Calculated properties

Crystal, Case, Method, Remark, Result
clean C54 TiSi2(001) surface, "O atom (bonded to S, and to Si and Ti of the surface) of intact adsorbed SO2, 0.64 nm⁻² coverage", r2SCAN+rVV10, "the thin slab distorts; the surface is metastable, as it has a lower form; at best metastable, as a reacted form is lower", bond length O-S 1.65 Å; bond length O-Si (to the surface) 1.88 Å; bond length O-Ti (to the surface) 2.33 Å; height above the adsorbate-free surface's top heavy atom 1.5 Å
(0001) surface of ruthenium with every fcc hollow occupied by one hydrogen atom, "O atom (bonded to S) of intact adsorbed SO2, 0.99 nm⁻² coverage", r2SCAN+rVV10, a bond of the surface opens, bond length O-S 1.45 Å; height above the adsorbate-free surface's top heavy atom 3.1 Å